Calculated properties

[ωB97M-V/C-PCM//B3LYP-D4] HCl-induced splitting of In(OH)₂(H₂O)-AsH₂ (InAs model cluster) at its In–As bond under aqueous conditions, 3 further explicit waters, etchant at 1 mol/L, its parts already together, a path on which the metal first binds the new group (remark: this method missed its lab check; includes the metal's uptake of water; the metal may hold too few waters): ΔG(separated reactants → product complex) at 25 °C = -20.5 kJ/mol